Simulation summary

* Ba₃MgO₉Ta₂ (No. 164), at 3 GPa: HSE06+BSE index of refraction at 589 nm (excitons included) 2.192
* Mg2HfGeO6 (R3), +2.4% uniaxial strain along [0001]: HSE06+BSE index of refraction at 589 nm (excitons included) 2.006
* LuNaO₂ (No. 141): HSE06+BSE index of refraction at 589 nm (excitons included) 2.008
* AlCaInSe₄ (No. 82): HSE06+BSE index of refraction at 589 nm (excitons included) 2.623
* MgSe₃Sr₂ (No. 164): HSE06+BSE index of refraction at 589 nm (excitons included) 2.617
* BrCl₃Cs₂Sn (No. 107): G0W0+BSE index of refraction at 589 nm (excitons included) 1.997
* alpha-N₄Si₃, +5.4% shear strain between [0001] and [11-20]: HSE06+BSE index of refraction at 589 nm (excitons included) 2.100 [observed: unstrained N4Si3 (α, P31c): refractive index 2.1 (single crystal)]
* Ca₂O₄Sn (No. 55), -1.5% biaxial strain in the (001) plane: HSE06+BSE index of refraction at 589 nm (excitons included) 2.034
* HfO₄Sn (No. 65): HSE06+BSE index of refraction at 589 nm (excitons included) 2.052
* CdF₆Pb (No. 148): HSE06+BSE index of refraction at 589 nm (excitons included) 1.914
* Be₃MgSe₄ (No. 215), +3% biaxial strain in the (001) plane: HSE06+BSE index of refraction at 589 nm (excitons included) 2.591
* BaCaHf₂O₆ (No. 225): HSE06+BSE index of refraction at 589 nm (excitons included) 2.154
* O₂Te (No. 135): HSE06+BSE index of refraction at 589 nm (excitons included) 2.364 [observed: O2Te (phase not stated): refractive index 2.26 (at 633 nm, circularly polarised light)]
* O₉Pb₃SrTa₂ (No. 164): HSE06+BSE index of refraction at 589 nm (excitons included) 2.412
* BrFSn (No. 11): HSE06+BSE index of refraction at 589 nm (excitons included) 2.814
* Ga₂HfMgO₆ (No. 146): HSE06+BSE index of refraction at 589 nm (excitons included) 2.063